PBEsol predicts that the band of the Si-O stretch of OH bonded to Si (mixed with the motion of the slab's own bonds; 2 modes per cell) at the reacting site after the step O-H* + BCl3 → O-BCl2* + HCl on hydroxylated α-cristobalite SiO2(101) (single silanols, 4.9 OH/nm²) (A_cell = 1.6 nm²) (remark: such values missed their lab check in r2SCAN+rVV10; the product may have lower forms) has an intensity-weighted centroid of the harmonic frequencies of 954 cm-1.